DFT results

We ran r2SCAN on Ca2 O1 Si1 Sr1 (space group P4/mmm) and found that its abs(CQ) for O is 1.08 MHz and its highest-frequency O NQR line is 0.325 MHz.
We ran r2SCAN on Ba3 Bi2 La1 O9 (space group P-3m1) and found that its abs(CQ) for Bi is 48.0 MHz and its highest-frequency Bi NQR line is 8.00 MHz.
When Ga3 Ge1 Sr1 (space group I4mm) is calculated with r2SCAN, the abs(CQ) for Ge is 6.99 MHz and the highest-frequency Ge NQR line is 1.17 MHz.
When Co1 Nb1 Rh2 (space group P4/mmm) is calculated with r2SCAN, the abs(CQ) for Co is 41.0 MHz, the highest-frequency Co NQR line is 8.77 MHz, the EFG Vzz (Rh) is 6.03 ×10²¹ V/m² and the asymmetry parameter of the electric field gradient at Rh is 0.98.